Simulation summary

r²SCAN gives the neutral Zr vacancy (VZr) (site 1 of 3) in HfZr6N7 (#12) (relative to the pure elements, supercell of 28 atoms) a formation energy of 2.65 eV. r²SCAN+D3(BJ) gives the neutral Zn vacancy (VZn) (site 1 of 4) in ordered Mg0.375Cd0.125Zn0.5O (#156) (relative to the pure elements, supercell of 48 atoms) a formation energy of 6.22 eV. LDA gives a neutral Pb vacancy in PbTi2O5 (Pmmn) (32-atom cell, from the pure elements) (remark: doubtful: it includes the strain energy of another functional's geometry) a formation energy of 4.49 eV. TM predicts that the neutral Si vacancy (VSi) (next to 2 Si and 2 Sn) in Sn5Ge3Si4 (#1) (relative to the pure elements, supercell of 24 atoms) (remark: doubtful: it includes the strain energy of another functional's geometry) has a formation energy of 1.30 eV. MS1 predicts that a neutral Ru vacancy in Ca2RuAgO6 (R3) (40-atom cell, from the pure elements) (remark: doubtful: it includes the strain energy of another functional's geometry) has a formation energy of 6.33 eV. PBEsol predicts that the neutral In vacancy (VIn) (site 2 of 6) in In6GaSb7 (#1) (relative to the pure elements, supercell of 28 atoms) has a formation energy of 2.20 eV. HSE06 gives a neutral Zn-on-Pd antisite (ZnPd) in SrPdZnGe2 (#119) (relative to the pure elements, supercell of 25 atoms) (remark: doubtful: it includes the strain energy of another functional's geometry) a formation energy of 0.95 eV. PBEsol predicts that the neutral Mg vacancy (VMg) in Mg2LaCo9 (#12) (relative to the pure elements, supercell of 36 atoms) has a formation energy of 2.82 eV. OFR2 gives the neutral Te vacancy (VTe) (site 2 of 3) in ordered W0.5Mo0.5S1.25Te0.75 (#156) (relative to the pure elements, supercell of 48 atoms) (remark: doubtful: it includes the strain energy of another functional's geometry) a formation energy of 1.86 eV. HSE06 gives the neutral La vacancy (VLa) (site 1 of 2) in La3Pt2Si4 (#12) (relative to the pure elements, supercell of 27 atoms) (remark: doubtful: it includes the strain energy of another functional's geometry) a formation energy of 4.89 eV. HSE06+D3(BJ) predicts that the neutral Br vacancy (VBr) (1-fold site) in NbOBr3 (#113) (relative to the pure elements, supercell of 40 atoms) (remark: doubtful: it includes the strain energy of another functional's geometry) has a formation energy of 2.32 eV. r²SCAN predicts that a neutral Hf vacancy (site 3 of 3) in Hf5Ti2C7 (P-1) (42-atom cell, from the pure elements) has a formation energy of 9.33 eV.